{"formula": "non-crystalline Al2O3 with 7.2 surface OH groups per square nanometer", "case": "reaction Mo(CO)6 → Mo(CO)5* + CO at a full inhibitor layer of benzenethiol (bound by PhSH + OH* → C6H5S* + H2O; 2.7 per nm²), less one molecule per cell,, surface cell area 1.11 nm², p = 10 Pa", "xc": "transition-state theory on optB88-vdW//r2SCAN+rVV10", "remark": "not checked against measurements; one patch of a glass that a learned potential made; the slab has a lower form; with estimated vibrations", "log10 of the net rate per site in s⁻¹, ignoring competing reactions (150 °C)": -9.4, "log10 of the net rate per site in s⁻¹, ignoring competing reactions (250 °C)": -7.8, "log10 of the net rate per site in s⁻¹, ignoring competing reactions (350 °C)": -6.6}
{"formula": "aqueous half-reaction [VOF3(HF)(H2O)] + H⁺ + e⁻ ⇌ [VF4(H2O)2]", "xc": "ωB97M-V/C-PCM//B3LYP-D4 with no outer waters", "remark": "the same calculation in ωB97M-V/SMD missed its lab check", "standard reduction potential vs SHE [V]": 1.38}
{"formula": "bare Mo(110)", "case": "surface Mo atom (bonded to H and 10 Mo; level with the adsorbate-free surface's top heavy atom; one of 3 alike) beside reacted HCl (split into Cl (on Mo) and H (on Mo)), coverage 0.89 per nm²", "xc": "r2SCAN on r2SCAN+rVV10 geometries", "remark": "other products may be lower", "Bader charge of Mo (ground state) [e]": 0.08, "Bader charge of Mo (with the core hole, counting its charge) [e]": -0.35, "range of the initial-state Mo 3d5/2 shifts over the like atoms (highest less lowest) [eV]": 0.08}
{"formula": "the reaction Pt(MeCp)* → Pt* + (MeCp)* on Pt(111)", "xc": "rev-vdW-DF2", "Pt-C distance in the transition state (breaking bond) [Å]": 2.47, "magnitude of the transition state's imaginary frequency (rigid slab) [cm-1]": 68, "net Bader charge on the adsorbate in the transition state [e]": 0.08, "zero-point correction to the forward barrier [eV]": -0.07}
{"formula": "reaction SiHFI(g) + e⁻ → SiHI⁺(g) + F⁻(g) + e⁻", "xc": "ωB97M-V//ωB97X-D3(BJ)", "remark": "not checked against measurements", "thermochemical threshold energy at 0 K [eV]": 10.39}
{"formula": "gas-phase dissociation InMe2Ph → InMe2 + Ph", "xc": "B2GP-PLYP-D3(BJ)//ωB97X-D3(BJ)", "remark": "not checked against measurements", "bond dissociation energy at 0 K [eV]": 3.25}
{"formula": "non-crystalline HfO2 carrying 6.7 OH per nm² of surface", "case": "O atom (bonded to C, and to Hf of the surface) of intact adsorbed EtCOOH, θ = 0.84 nm⁻²", "xc": "r2SCAN+rVV10", "remark": "one small patch, and a learned potential made the glass", "bond length O-C [Å]": 1.23, "bond length O-Hf (to the surface) [Å]": 2.34, "height above the adsorbate-free surface's top heavy atom [Å]": -1.4}
{"formula": "breakdown of Al(CH₃)Cl₂ already adsorbed on tungsten (110) into AlCl₂* and CH₃*", "xc": "harmonic transition-state theory on optB88-vdW//rev-vdW-DF2", "remark": "the same calculation in rev-vdW-DF2 missed its lab check on barriers; a pose with a barely broken bond is lower; no saddle, as the path falls straight to the products", "log10 of the backward rate constant in s⁻¹ (300 °C, per site at unit coverages)": 9.7}
{"formula": "4H-SiC", "sg": "P63mc", "case": "N on C's site next to a vacancy of Si, 4H polytype, charge -1, Cs symmetry", "xc": "HSE06 at r2SCAN's lattice", "mean distance from N to 3 Si neighbours (for the defect's N) [Å]": 1.765}
{"formula": "B-ditantalum pentoxide", "case": "Ag(Ta), each chemical potential set to the energy per atom of the pure element", "xc": "HSE06", "remark": "a hybrid suits this metal reservoir poorly; not checked against measurements", "formation energy with Fermi level in mid gap [eV]": 12.05, "most stable charge with Fermi level in mid gap [e]": -3, "formation energy with Fermi level at valence band top (charge +3) [eV]": 10.02, "formation energy with Fermi level at valence band top (charge -2) [eV]": 17.26, "formation energy with Fermi level at valence band top (charge -3) [eV]": 19.19, "formation energy with Fermi level at valence band top (charge -4) [eV]": 22.19}
{"formula": "gaseous TaCl4(NC4H8)", "case": "name: tetrachloro(pyrrolidino)tantalum", "xc": "ωB97M-V//ωB97X-D3(BJ)", "remark": "not checked against measurements", "vertical ionization energy [eV]": 9.48, "adiabatic ionization energy [eV]": 8.35, "vertical electron affinity [eV]": 1.77, "adiabatic electron affinity [eV]": 2.08, "anion vertical detachment energy [eV]": 2.43}
{"formula": "thermal TaSi2 ALD on Si-terminated TaSi2(10-12) with Ta(N(CH3)2)5 as the tantalum precursor and SiH3CH3 as the subsequent co-reactant", "case": "doses: 10 Pa for 2 s then 100 Pa for 10 s, with 5 s purges", "xc": "a mean-field microkinetic model on r2SCAN+rVV10//rev-vdW-DF2 (worse than guessing on published processes)", "remark": "this model missed its lab check; the model has no sink for the precursor's carbon, so any that stays limits growth; saturation is unsure, as dense layers rebuild the surface; no growth of TaSi2, with solid Si3N4 favoured; that may be false, as this functional puts deposition too far uphill", "net Si growth per cycle (100 °C) [atoms/nm²]": 0.00, "net Ta growth per cycle (100 °C) [atoms/nm²]": 0.00}